Calculated properties

GGA-PBEsol predicts that ordered Sr0.75Ba0.25S in Pm-3m, #221 has a reciprocal of the direction-averaged inverse hole effective mass of 0.530 m_0, a Voigt–Reuss–Hill shear modulus of 31.65 GPa, a Young's modulus E in the Hill approximation of 78.72 GPa, an elastic stiffness constant C11 of 116.7 GPa and an elastic stiffness constant C12 of 18.39 GPa.
GGA-PBEsol predicts that SrN3Cl in P21/m, #11 (remark: doubtful) has a reciprocal of the direction-averaged inverse hole effective mass of 7.035 m_0.
GGA-PBEsol gives rubidium mercury indium bromide (RbHgInBr6) in P312, #149 (remark: doubtful) a reciprocal of the direction-averaged inverse hole effective mass of 2.838 m_0.
N12 predicts that In2Ti2O7 in C2/m (remark: doubtful) has a reciprocal of the direction-averaged inverse hole effective mass of 1.553 m_0.
GGA-PBEsol gives ordered Ga0.625Al0.375P in P3m1, #156 a reciprocal of the direction-averaged inverse hole effective mass of 0.310 m_0, a Voigt–Reuss–Hill shear modulus of 48.78 GPa, a Young's modulus E in the Hill approximation of 123.0 GPa, an elastic stiffness constant C11 of 157.3 GPa and an elastic stiffness constant C12 of 56.44 GPa.
r²SCAN predicts that Ga5As4Sb in Imm2 has a reciprocal of the direction-averaged inverse hole effective mass of 0.102 m_0.
r²SCAN gives indium tin iodide (InSnI3) in C2/m, #12 a reciprocal of the direction-averaged inverse hole effective mass of 0.500 m_0.
GGA-PBEsol predicts that NaAlS2 in C2/c (remark: doubtful) has a reciprocal of the direction-averaged inverse hole effective mass of 0.706 m_0.
rev-vdW-DF2 gives YLuAt6 in Amm2, #38 a reciprocal of the direction-averaged inverse hole effective mass of 0.936 m_0.
rVV10 predicts that Sn2OFBr in Cmme, #67 has a reciprocal of the direction-averaged inverse hole effective mass of 1.577 m_0.
r²SCAN predicts that cesium scandium indium telluride (Cs2ScInTe4) in C2, #5 has a reciprocal of the direction-averaged inverse hole effective mass of 1.149 m_0.
r²SCAN gives barium lead platinum oxide (BaPbPtO3) in C2/m, #12 a reciprocal of the direction-averaged inverse hole effective mass of 1.633 m_0 and a max. Γ phonon freq. (computed cell) of 574.1 cm^-1.
GGA-PBEsol predicts that CsLi2As in Pmmn (remark: doubtful) has a reciprocal of the direction-averaged inverse hole effective mass of 0.413 m_0.
r²SCAN gives calcium zinc oxide (Ca3ZnO4) in Pm, #6 (remark: doubtful) a reciprocal of the direction-averaged inverse hole effective mass of 1.643 m_0.
rev-vdW-DF2 gives RbPS2 in Cc, #9 (remark: doubtful) a reciprocal of the direction-averaged inverse hole effective mass of 1.587 m_0.
GGA-PBEsol predicts that Ba5SrS2Se4 in C2/m has a reciprocal of the direction-averaged inverse hole effective mass of 0.482 m_0, a Voigt–Reuss–Hill shear modulus of 24.53 GPa, a Young's modulus E in the Hill approximation of 61.79 GPa, a max. Γ phonon freq. (computed cell) of 196.0 cm^-1, a mixing energy relative to Ba3SSe2 and Sr3SSe2 in the Immm structure of 8.261 meV per atom and a ν (Hill average) of 0.259.
vdW-DF-cx predicts that potassium thorium tin sulfide (K2ThSnS4) in P2/m, #10 has a reciprocal of the direction-averaged inverse hole effective mass of 0.597 m_0.
LDA predicts that HgMg3Te3Se in Pm has a reciprocal of the direction-averaged inverse hole effective mass of 0.224 m_0, a Voigt–Reuss–Hill shear modulus of 13.29 GPa, a Young's modulus E in the Hill approximation of 36.06 GPa, a max. Γ phonon freq. (computed cell) of 296.0 cm^-1, a mixing energy relative to HgMg3Te4 and HgMg3Se4 in the Amm2 structure of 14.05 meV per atom and a ν (Hill average) of 0.357.
SCAN predicts that Cs2K2OCl2 in I4/mmm (remark: doubtful) has a reciprocal of the direction-averaged inverse hole effective mass of 1.685 m_0.
r²SCAN predicts that calcium tin telluride (CaSnTe2) in P4/mmm, #123 has a reciprocal of the direction-averaged inverse hole effective mass of 0.049 m_0.
r²SCAN predicts that mercury zinc indium oxide (HgZn2In2O6) in R3m, #160 (remark: doubtful: the gap is so narrow that the bands may be inverted) has a reciprocal of the direction-averaged inverse hole effective mass of 0.732 m_0.
r2SCAN+D4 gives Be2CdZnSe4 in R3m a reciprocal of the direction-averaged inverse hole effective mass of 0.485 m_0.
GGA-PBEsol predicts that Ca4Po3S in Pm-3m, #221 has a reciprocal of the direction-averaged inverse hole effective mass of 0.246 m_0, a Voigt–Reuss–Hill shear modulus of 24.68 GPa, a Young's modulus E in the Hill approximation of 61.30 GPa, an elastic stiffness constant C11 of 90.71 GPa and an elastic stiffness constant C12 of 14.00 GPa.
MS0 predicts that magnesium hafnium titanium oxide (Mg2HfTiO6) in R3, #146 (remark: doubtful) has a reciprocal of the direction-averaged inverse hole effective mass of 2.685 m_0.